DFT results

Crystal & Symmetry & Method & Remark & Result \\
\hline
tetragonal SrFeRuAs2 & I-4m2, tetragonal & r²SCAN & metallic, and in good metals electrons carry most of the heat & B/G 2.59; longitudinal wave speed c_L 4.23 km s⁻¹; transverse acoustic velocity 2.14 km s⁻¹; Debye velocity 2.40 km s⁻¹; T_D 264 K; amorphous limit of the lattice thermal conductivity 0.65 W/m-K \\
Mg2Al2Te5 & P-3m1 & r2SCAN+rVV10 & - & elastic stiffness constant C11 73.9 GPa; elastic stiffness constant C12 27.3 GPa; elastic stiffness constant C13 12.5 GPa; elastic stiffness constant C33 46.1 GPa; elastic stiffness constant C44 12.0 GPa; elastic stiffness constant C14 1.4 GPa \\
monoclinic ordered Ba2SeI0.5Br0.5 & P2/m, monoclinic & r2SCAN+rVV10 & - & barium 5p occupation number per atom 6.0; Ba 5p-band center vs. E_F (occupied states) -14.97 eV; selenium 4p occupation number per atom 5.4; Se 4p-band center vs. E_F (occupied states) -3.93 eV; iodine 5p occupation number per atom 5.7; I 5p-band center vs. E_F (occupied states) -5.72 eV \\
hexagonal Mg4RuIrSn2 & P-6m2, hexagonal & r²SCAN & - & wavelength of the dip in reflectivity 430 nm; R_min at the reflectivity dip 33 % \\
Mo4GaSnC2 & P-6m2 & r²SCAN & - & interband ε_2 at 0.5 eV 52; interband ε_2 at 0.75 eV 50; interband ε_2 at 1 eV 36; interband ε_2 at 1.25 eV 28; interband ε_2 at 1.5 eV 31; interband ε_2 at 2 eV 18 \\
WIr8 & I4/mmm & r²SCAN & - & smallest iridium–iridium separation d_min 2.66 angstrom; nearest-neighbour W–Ir distance 2.69 angstrom \\
monoclinic C12H12Cl6Cu2Zr & P21/m, monoclinic & r2SCAN+rVV10 & - & volume per atom 13.0 Å³ per atom \\
rhombohedral Pu2ClF4 & R-3m, rhombohedral & r²SCAN & - & net spin moment 1.57 μ_B/atom \\
cubic MgAgZn4 & F-43m, cubic & r²SCAN & - & color coordinate L* 89; redness (a*) -4; b* -1; CIELAB chroma C* 4 \\
V3CrAl & C2/m & r²SCAN & - & elastic stiffness constant C11 192 GPa; elastic stiffness constant C12 80.0 GPa; elastic stiffness constant C13 102 GPa; elastic stiffness constant C22 220 GPa; elastic stiffness constant C23 76.9 GPa; elastic stiffness constant C33 226 GPa \\
NaTlIn2Cl4 & P2/m & r2SCAN with spin–orbit coupling & - & spin-orbit-induced spin splitting in the valence band 0.00 meV; linear spin-splitting coefficient for holes 0.00 eV Å; conduction-band spin splitting 0.00 meV; spin-splitting parameter α of the conduction band 0.00 eV Å \\
tetragonal La5Ru2Au & I4/mcm, tetragonal & r²SCAN & - & intraband plasma frequency 2.49 eV; root-mean-square Fermi velocity 3.12 ×10⁵ m/s; interconnect figure of merit ρλ 26.9 ×10⁻¹⁶ Ω m²; ω_p,min 2.43 eV; max. plasma freq. 2.61 eV; product of bulk resistivity and mean free path (ρ_0λ) along the optimal axis 25.9 ×10⁻¹⁶ Ω m² \\